Calculated properties

Calculations on W-site S at the commensurate tetragonal WSi<sub>2</sub>(110)/TiN(111) heterointerface, N-terminated on the TiN side (solute in place of W, 0.5 Å away from the interface plane, areal density one solute per 0.71 nm², 4:9 cell matching, rotation angle 0.2°, TiN in-plane strains of 1.2% and 0.4%) with r2SCAN (remark: not checked against measurements; an idealized interface, with no sites tried inside the TiN) yield a bulk-to-segregation-site energy difference for the solute, substitutional in bulk WSi<sub>2</sub> as reference (negative = exothermic segregation) of -3.66 eV.
Calculations on C11b WSi<sub>2</sub> with Ti substituted on W sites at the (114)[1-10] symmetric tilt grain boundary (solute on the most highly compressed W site, 0.82 nm² of boundary per solute atom) with r2SCAN (remark: not checked against measurements) yield a bulk-to-segregation-site energy difference for the solute, substitutional in bulk WSi<sub>2</sub> as reference (negative = exothermic segregation) of -0.15 eV.
With r2SCAN, we obtain for C substituting for Si at the coincidence interface of tetragonal WSi2(110) with Si-terminated 3C-SiC(111) (solute in place of Si, 0.5 Å away from the interface plane, areal density one solute per 0.71 nm², 4:9 cell matching, rotation angle 0.2°, SiC in-plane strains of -1.7% and -2.5%) (remark: not checked against measurements; an idealized interface, with no sites tried inside the SiC; it has split into two defects; the solute relaxes over 1 Å off that site) a bulk-to-segregation-site energy difference for the solute, substitutional in bulk WSi<sub>2</sub> as reference (negative = exothermic segregation) of -1.95 eV.
With r2SCAN, we obtain for S occupying W sites at the coincidence-lattice interface of tetragonal WSi<sub>2</sub>(110) against Ta-terminated TaN(0001) (WC structure) (solute on the most open W site, one per 0.71 nm², 4:9 cell match, 0.2° rotation, TaN strain 3.1% and 2.3%) (remark: not checked against measurements; an idealized interface, with no sites tried inside the TaN; the solute relaxes over 1 Å off that site) a bulk-to-segregation-site energy difference for the solute, substitutional in bulk WSi<sub>2</sub> as reference (negative = exothermic segregation) of -3.45 eV.